DFT results

At the DFT-r2SCAN level, Ba1 Bi1 O6 Sr1 Y1 (#86) shows a V/N of 15.4 Å3/atom. According to r²SCAN+rVV10, Co1 Cu1 Mg1 Ni1 Se4 (#11) (remark: the magnetic order is undecided) has a maximum local magnetic moment of 2.20 μB, a magnetization of 0.09 T, an abs((N_↑ − N_↓)/(N_↑ + N_↓)) at EF of 1 % and an energetic preference for ferromagnetism over the lowest-lying alternative ordering of -135 meV per magnetic atom. At the r²SCAN+rVV10 level, Cs₂Ag₂ZnAs₂ (cesium silver zinc arsenide) (#12) shows a formation energy from the elements of -0.36 eV per atom. According to DFT-r2SCAN, Hf₂MnCo intermetallic (#123) has a volumetric mass density of 12.56 g cm⁻³, an energy relative to competing phases of 62 meV atom⁻¹, an atomisation energy per atom of 5.42 eV per atom and a D(EF) of 0.45 per eV per atom. According to DFT-r2SCAN, Sr5O4 (R-3m) has a volumetric mass density of 4.57 g cm⁻³, an energy relative to competing phases of 78 meV atom⁻¹, an atomisation energy per atom of 4.83 eV per atom and a D(EF) of 0.26 per eV per atom. At the r²SCAN+rVV10 level, Mg2CdBi2 (P-3m1) shows a calculated electronic band gap of 0.00 eV. According to r²SCAN+rVV10, YAu₂InSe₅ (yttrium gold indium selenide) (#11) has a formation energy from the elements of -0.66 eV per atom. At the DFT-r2SCAN level, CoBe2H5 (I4) shows a formation energy from the elements of 0.13 eV per atom. According to DFT-r2SCAN, Nd₂PdPb intermetallic (#136) (remark: 4f moments left out) has a total magnetic moment per atom of 0.00 μ_B/atom. According to derived from DFT (r²SCAN), Ba2 F24 P1 V3 (#160) has a starting DFT (r2SCAN) gap for G0W0 of 3.27 eV. At the DFT-r2SCAN level, TiMnGe (titanium manganese germanide) (#189) shows a volumetric mass density of 6.37 g cm⁻³, an energy relative to competing phases of -95 meV atom⁻¹, an atomisation energy per atom of 4.51 eV per atom and a D(EF) of 0.36 per eV per atom. At the DFT-r2SCAN level, Sr2LaSi (C2/c) shows a formation energy from the elements of -0.38 eV per atom. According to r²SCAN+rVV10, YBiIn2O6 (Pmn21) has a volumetric mass density of 7.85 g cm⁻³, an energy relative to competing phases of 28 meV atom⁻¹ and an atomisation energy per atom of 5.18 eV per atom. At the DFT-r2SCAN level, CoScO3 (Pnma) shows a total magnetic moment per atom of 0.00 μ_B/atom. At the DFT-r2SCAN level, PaNiAg₄ intermetallic (#10) shows a volumetric mass density of 11.41 g cm⁻³, an energy relative to competing phases of 32 meV atom⁻¹, an atomisation energy per atom of 3.83 eV per atom and a D(EF) of 0.53 per eV per atom. According to r²SCAN+rVV10, the (101) facet of BaIn₂BiSb (barium indium bismuth antimonide) (#62) has an E_surf of 0.53 J/m². According to r²SCAN+rVV10, Zn₂InCrS₅ (zinc indium chromium sulfide) (#194) has a V/N of 20.1 Å3/atom. At the DFT-r2SCAN level, MgCoRh2 (Fm-3m) shows a volumetric mass density of 8.72 g cm⁻³, an energy relative to competing phases of 44 meV atom⁻¹, an atomisation energy per atom of 4.54 eV per atom and a D(EF) of 0.95 per eV per atom. According to DFT-r2SCAN, Mn2PdZn3 (P4/mmm) has a maximum local magnetic moment of 3.85 μB, a magnetization of 0.00 T, an abs((N_↑ − N_↓)/(N_↑ + N_↓)) at EF of 0.00 % and an energetic preference for ferromagnetism over the lowest-lying alternative ordering of -54 meV per magnetic atom. According to DFT-r2SCAN, the (001) facet of MgZrN₂ (magnesium zirconium nitride) (#141) has an E_surf of 1.30 J/m². According to r²SCAN+rVV10, the (10-3) surface of HfSe2S (P21/m) (remark: perhaps lowered by a distortion) has an E_surf of 0.27 J/m². According to DFT-r2SCAN, calcium zirconium selenide (#63) has a volumetric mass density of 4.94 g cm⁻³, an energy relative to competing phases of 64 meV atom⁻¹ and an atomisation energy per atom of 4.88 eV per atom. At the r²SCAN+rVV10 level, CoHfS₃ (cobalt hafnium sulfide) (#164) shows a maximum local magnetic moment of 1.78 μB, a magnetization of 0.00 T and an energetic preference for ferromagnetism over the lowest-lying alternative ordering of -117 meV per magnetic atom. At the DFT-r2SCAN level, Lu2ZnO4 (Pnma) shows a total magnetic moment per atom of 0.00 μ_B/atom. According to r²SCAN+U+rVV10, YVI₅ (yttrium vanadium iodide) (#12) (remark: the magnetic order is undecided) has a maximum local magnetic moment of 2.69 μB, a magnetization of 0.13 T and an energetic preference for ferromagnetism over the lowest-lying alternative ordering of 0.0 meV per magnetic atom. According to r²SCAN+U, Zn₂FeScO₅ (zinc iron scandium oxide) (#58) has a maximum local magnetic moment of 3.82 μB, a magnetization of 0.00 T and an energetic preference for ferromagnetism over the lowest-lying alternative ordering of -126 meV per magnetic atom. At the r²SCAN+DMFT at 600 K with a fixed double counting, paramagnetic level, LuCoTl₂ intermetallic (#51) (double counting: fixed, bands: r2scan, kelvin: 600) shows a DMFT gap in the paramagnetic phase of 0.0 eV, a maximum persistent local magnetic moment along one axis in the paramagnetic state (DMFT) of 0.70 μB and a highest DMFT-calculated instantaneous local moment along the quantization axis of 1.54 μB. At the DFT-r2SCAN level, PdSi₆ (palladium silicide) (#11) shows a formation energy from the elements of -0.07 eV per atom. At the r²SCAN+rVV10 level, HgZn₂O₃ (mercury zinc oxide) (#9) shows a formation energy from the elements of -1.24 eV per atom. At the DFT-r2SCAN level, the (113) facet of VRu₃Si₂ (vanadium ruthenium silicide) (#129) shows a workfunction of 4.72 eV. According to DFT-HSE06, Li₃LaAs₂ (lithium lanthanum arsenide) (#164) has a calculated smallest direct band-gap energy Eg,dir of 1.36 eV. According to DFT-HSE06, Ca4NiO5 (Pmc21) has a calculated electronic band gap of 4.44 eV.